First-principles data

- monoclinic vanadium chromium carbide V2Cr2C3 in C2/m, under biaxial strain of +0.5% in the (001) plane: r²SCAN longest distance from C to its first shell of neighbours 2.070 Å, strain normal to the (001) plane -0.257 %
- cubic gold cadmium antimonide AuCdSb in P213: GGA-PBEsol calculated band gap 0.0 eV
- orthorhombic intermetallic ZrTiIr in Imma: PET-MAD-S 1.6 (machine-learned potential) volume 18 Å³ per atom
- tetragonal La4AsS7 in P-4m2: SG4 volume 22 Å³ per atom
- trigonal Ga7AlSe5S3 in P3m1, shear strain of +6.75% between the [1-100] and [11-20] directions: r2SCAN+D3(BJ) electron effective mass 0.53 electron masses
- tetragonal intermetallic Nb5MoCo4 in P4/mmm, under biaxial strain of -1% in the (001) plane: TM density of states within about 0.2 eV of the Fermi level 1.175 states/eV per atom
- cubic intermetallic VMnFe4 in F-43m: PET-OMat-S (machine-learned potential) volume 12 Å³ per atom
- tetragonal Zn2SnSiP4 in I-4: HSE formation energy -0.3 eV per atom
- monoclinic C2H8N4O3 in P21/c, under 1.5 GPa: rVV10 (remark: doubtful) hole mass (harmonic mean over directions) 3.437 m_e
- trigonal Hg5ZnS4Te2 in P3m1: PET-MAD-S 1.6+D3(BJ) (machine-learned potential) (remark: without LO-TO splitting) highest zone-center phonon 306 cm⁻¹
- rhombohedral AgInSeTe in R3m, ε_biax = +2.4% in the (0001) plane, all other strains zero: LAK (remark: doubtful) mean Fermi velocity 3.143 10⁵ m/s
- orthorhombic Ag2InSbSe4 in F222: r²SCAN density of states within about 0.4 eV of the Fermi level 0.238 states/eV per atom